Calculated properties

With transition-state theory on rev-vdW-DF2//r2SCAN+rVV10, we obtain for the reaction O-H* + HfCl4 → O-HfCl3* + HCl at a full inhibitor layer of pivalic acid (bound by tBuCOOH + OH* → C5H9O2* + H2O; 3.3 per nm²) on amorphous HfO2 with 6.7×10¹⁴ OH/cm² (1.19 nm² slab cell, gas phase at 10 Pa) (remark: not checked against measurements; one patch of a glass that a learned potential made; the inhibitors move aside, over an unknown barrier; with estimated vibrations) an Arrhenius activation energy for desorption of the gaseous product at 250 °C of 0.58 eV and a log10 of the desorption rate constant of the gaseous product in s⁻¹ at 250 °C of 8.7.